Calculated properties

Q: What does DFT-r2SCAN give for a substitutional lithium impurity at the aluminum site (LiAl) in AlMo$_{3}$ [#223] (chemical potentials bounded by the elemental phases or spontaneous vacancy formation, competing compounds not considered) (remark: not checked against measurements)?
A: The Li impurity formation energy in the Mo-rich limit, referenced to bulk Li is 1.14 eV and the Li impurity formation energy in the Al-rich limit, referenced to bulk Li is 2.17 eV.

Q: What does DFT-r2SCAN give for an extra Ir atom in amorphous WO3 (charge +3, Fermi level at mid-gap, mean over cells' lowest sites) (remark: not checked against measurements; a learned potential made the glass; the glass settled further in some cells)?
A: The heat of solution relative to bulk Ir is -0.85 eV and the solution energy relative to a free Ir atom is -7.96 eV.

Q: What does DFT-r2SCAN give for V on Al's site in NbAl3 [I4/mmm] (the lowest of the inequivalent sites, rich limits set by the pure elements or spontaneous vacancies, ignoring other compounds) (remark: not checked against measurements)?
A: The V impurity formation energy in the Nb-rich limit, referenced to bulk V is 0.58 eV and the V impurity formation energy in the Al-rich limit, referenced to bulk V is 1.22 eV.

Task: estimate the PBEsol on r2SCAN geometries result for a substitutional tin impurity at the silicon site (SnSi) in zirconium disilicide [#63] (lowest-energy inequivalent site) (remark: not checked against measurements).
Answer: dissolution energy of Sn with elemental bulk Sn and Si as reference states 0.72 eV

Q: What does DFT-r2SCAN give for tin interstitial in hydrogenated SiCN glass, 21 at.% hydrogen (q = +2, midgap Fermi level, mean over the most stable site in each supercell) (remark: not checked against measurements; the glass is a bond-switching model; the guest binds to a flaw of the glass in some cells; the glass settled further in some cells)?
A: The heat of solution relative to bulk Sn is 1.91 eV and the solution energy relative to a free Sn atom is -1.22 eV.

Q: What does optB86b-vdW on r2SCAN geometries give for the manganese interstitial ($\mathrm{Mn_{i}}$) in titanium silicocarbide [#194] (remark: not checked against measurements)?
A: The heat of solution of Mn from bulk manganese is 1.37 eV.

Task: estimate the DFT-r2SCAN result for a substitutional silicon impurity (SiAu) in gold [#225] (remark: not checked against measurements).
Answer: heat of solution of Si from bulk silicon 0.97 eV

Task: estimate the DFT-r2SCAN result for Ag on Si's site in TiSi [Pnma] (rich limits set by the pure elements or spontaneous vacancies, ignoring other compounds) (remark: not checked against measurements).
Answer: Ag impurity formation energy in the Ti-rich limit, referenced to bulk Ag 0.97 eV and Ag impurity formation energy in the Si-rich limit, referenced to bulk Ag 2.58 eV

Task: estimate the PBEsol on r2SCAN geometries result for a substitutional tantalum impurity at the silicon site (TaSi) in dinickel silicide [#62] (chemical potentials bounded by the elemental phases or spontaneous vacancy formation, competing compounds not considered) (remark: not checked against measurements).
Answer: Ta impurity formation energy in the Ni-rich limit, referenced to bulk Ta -0.06 eV and Ta impurity formation energy in the Si-rich limit, referenced to bulk Ta 1.81 eV

Task: estimate the PBEsol on r2SCAN geometries result for an extra Rh atom in amorphous TiO2 (charge +2, Fermi level at mid-gap, mean over cells' lowest sites) (remark: not checked against measurements; a learned potential made the glass).
Answer: heat of solution relative to bulk Rh 0.51 eV and solution energy relative to a free Rh atom -6.16 eV

Q: What does DFT-r2SCAN give for a substitutional beryllium impurity at the silicon site (BeSi) in trimolybdenum silicide [#223] (chemical potentials bounded by the elemental phases or spontaneous vacancy formation, competing compounds not considered) (remark: not checked against measurements)?
A: The Be impurity formation energy in the Mo-rich limit, referenced to bulk Be is -0.41 eV and the Be impurity formation energy in the Si-rich limit, referenced to bulk Be is 0.91 eV.

Task: estimate the r2SCAN+rVV10 result for one HCl molecule in GeS$_{2}$ (amorphous) (lowest-energy site in one cell, centered 3.38 Å from the nearest atom of the pristine glass, shortest contact H–S 2.23 Å) (remark: not checked against measurements; a learned potential made the glass; for the intact gas, which may also react with the glass).
Answer: E(host + dissolved gas) − E(host) − E(free gas) -0.45 eV and zero-point energy (ZPE) contribution to the energy of solution 0.04 eV

Q: What does RPBE on r2SCAN geometries give for platinum interstitial in amorphous W$_{2}$C (largest interstitial voids as initial sites, relaxed, arithmetic mean over sites) (remark: not checked against measurements; a learned potential made the glass; an estimate, as the glass settled further at some sites)?
A: The heat of solution relative to bulk Pt is 0.51 eV.

Task: estimate the RPBE on rescaled r2SCAN geometries result for the fluorine interstitial ($\mathrm{F_{i}}$) in Ta$_{5}$N$_{6}$ [#193] (most stable position, F coordination: 6 N + 2 Ta, F precursor: HF, by-product: H$_{2}$) (remark: not checked against measurements; the real crystal is probably full of vacancies, unlike this ideal one).
Answer: solution energy without ZPE correction 3.10 eV and energy of dissolution (r2SCAN ZPVE included) 3.06 eV

Q: What does r2SCAN+rVV10 on r2SCAN geometries give for an isolated Y atom dissolved interstitially in an amorphous Si-rich SiN:H dielectric (H atomic fraction 13%) (q = +1, midgap Fermi level, mean over the most stable site in each supercell) (remark: not checked against measurements; the glass is a bond-switching model)?
A: The heat of solution relative to bulk Y is -1.54 eV and the solution energy relative to a free Y atom is -5.88 eV.

Q: What does PBEsol on r2SCAN geometries give for a substitutional palladium impurity at the nitrogen site (PdN) in niobium mononitride [#187] (chemical potentials bounded by the elemental phases or spontaneous vacancy formation, competing compounds not considered) (remark: not checked against measurements)?
A: The Pd impurity formation energy in the Nb-rich limit, referenced to bulk Pd is 6.63 eV and the Pd impurity formation energy in the N-rich limit, referenced to bulk Pd is 9.29 eV.

Q: What does DFT-r2SCAN give for a substitutional osmium impurity at the titanium site (OsTi) in TiRu [#221] (remark: not checked against measurements; may not be converged with the cell's size)?
A: The dissolution energy of Os with elemental bulk Os and Ti as reference states is 3.10 eV.

Q: What does PBEsol on r2SCAN geometries give for a substitutional titanium impurity (TiAl) in aluminium [#225] (remark: not checked against measurements)?
A: The heat of solution of Ti from bulk titanium is -1.03 eV.

Task: estimate the HSE06 on r2SCAN geometries result for chromium interstitial in amorphous Si$_{3}$N$_{4}$ (q = +1, midgap Fermi level, mean over the most stable site in each supercell) (remark: not checked against measurements; a learned potential made the glass; the guest binds to a flaw of the glass in some cells; the glass settled further in some cells).
Answer: solution energy relative to a free Cr atom -2.17 eV

Q: What does PBEsol on r2SCAN geometries give for a substitutional cadmium impurity at the rhodium site (CdRh) in rhodium aluminide [#221] (chemical potentials bounded by the elemental phases or spontaneous vacancy formation, competing compounds not considered) (remark: not checked against measurements; may not be converged with the cell's size)?
A: The Cd impurity formation energy in the Rh-rich limit, referenced to bulk Cd is 3.66 eV and the Cd impurity formation energy in the Al-rich limit, referenced to bulk Cd is 1.73 eV.

Task: estimate the RPBE on rescaled r2SCAN geometries result for the C–vacancy complex in zirconium [#194] (6 Zr in the C coordination shell, counting the energy to form the vacancy, C chemical potential set by diamond) (remark: not checked against measurements; a site further from the vacancy may bind it more).
Answer: solution energy without ZPE correction 0.33 eV

Task: estimate the DFT-r2SCAN result for the fluorine interstitial ($\mathrm{F_{i}}$) in niobium diboride [#191] (ground-state site, F–B coordination number 1, fluorine uptake from HF with H$_{2}$ evolution) (remark: not checked against measurements; the real crystal is probably full of vacancies, unlike this ideal one).
Answer: solution energy without ZPE correction 6.12 eV and heat of solution with zero-point correction 6.09 eV

Q: What does PBEsol on r2SCAN geometries give for an extra rhodium atom in amorphous SiOₓ where x = 1.5 (q = -1, midgap Fermi level, mean over the most stable site in each supercell) (remark: not checked against measurements; the glass is a bond-switching model)?
A: The heat of solution relative to bulk Rh is 1.37 eV and the solution energy relative to a free Rh atom is -5.30 eV.

Q: What does optB86b-vdW on r2SCAN geometries give for a substitutional cadmium impurity at the titanium site (CdTi) in dititanium nitride [#136] (chemical potentials bounded by the elemental phases or spontaneous vacancy formation, competing compounds not considered) (remark: not checked against measurements)?
A: The Cd impurity formation energy in the Ti-rich limit, referenced to bulk Cd is 4.11 eV and the Cd impurity formation energy in the N-rich limit, referenced to bulk Cd is 1.93 eV.

Task: estimate the PBEsol on rescaled r2SCAN geometries result for the oxygen interstitial ($\mathrm{O_{i}}$) in cobalt disilicide [#225] (O at its most stable position, relative to O$_{2}$ gas) (remark: not checked against measurements).
Answer: solution energy without ZPE correction -1.00 eV and energy of dissolution (r2SCAN ZPVE included) -0.97 eV

Q: What does PBEsol on rescaled r2SCAN geometries give for C trapped at a vacancy of W in WSi2 [I4/mmm] (C next to 5 Si, including the vacancy's formation, C taken from CH4 with release of H2, removed W referred to the pure element) (remark: not checked against measurements; vacancy energies converge slowly with the cell's size in this crystal)?
A: The solution energy without ZPE correction is 7.21 eV and the energy of dissolution (r2SCAN ZPVE included) is 6.67 eV.

Q: What does r2SCAN+rVV10 on rescaled r2SCAN geometries give for the bromine interstitial ($\mathrm{Br_{i}}$) in titanium trialuminide [#139] (most stable site: Br substituting for Al with the Al atom pushed out, Br with 6 Al and 3 Ti neighbours, Al atoms relaxed off their lattice sites, relative to gaseous Br$_{2}$) (remark: not checked against measurements)?
A: The solution energy without ZPE correction is 4.50 eV and the energy of dissolution (r2SCAN ZPVE included) is 4.51 eV.

Q: What does PBEsol on r2SCAN geometries give for a substitutional beryllium impurity at the silicon site (BeSi) in nickel monosilicide [#62] (remark: not checked against measurements)?
A: The dissolution energy of Be with elemental bulk Be and Si as reference states is 0.61 eV.

Task: estimate the DFT-r2SCAN result for a substitutional manganese impurity at the ruthenium site (MnRu) in Al$_{3}$Ru$_{2}$ [#139] (chemical potentials bounded by the elemental phases or spontaneous vacancy formation, competing compounds not considered) (remark: not checked against measurements).
Answer: Mn impurity formation energy in the Ru-rich limit, referenced to bulk Mn 0.87 eV and Mn impurity formation energy in the Al-rich limit, referenced to bulk Mn -1.05 eV

Task: estimate the PBEsol on r2SCAN geometries result for a substitutional osmium impurity at the nitrogen site (OsN) in hafnium mononitride [#225] (chemical potentials bounded by the elemental phases or spontaneous vacancy formation, competing compounds not considered) (remark: not checked against measurements).
Answer: Os impurity formation energy in the Hf-rich limit, referenced to bulk Os 5.36 eV and Os impurity formation energy in the N-rich limit, referenced to bulk Os 7.26 eV

Q: What does DFT-r2SCAN give for a substitutional platinum impurity at the nitrogen site (PtN) in Nb$_{4}$N$_{3}$ [#139] (lowest of the nonequivalent sites, elemental-reference or zero-vacancy-energy bounds for the rich limits, equilibrium with other compounds disregarded) (remark: not checked against measurements)?
A: The Pt impurity formation energy in the Nb-rich limit, referenced to bulk Pt is 4.08 eV and the Pt impurity formation energy in the N-rich limit, referenced to bulk Pt is 6.26 eV.

Q: What does r2SCAN on r2SCAN+rVV10 geometries give for one He atom in GeSe$_{2}$ (amorphous) (lowest-energy site in one cell, centered 3.45 Å from the nearest atom of the pristine glass, shortest contact He–Se 3.47 Å) (remark: not checked against measurements; a learned potential made the glass)?
A: The E(host + dissolved gas) − E(host) − E(free gas) is 0.02 eV.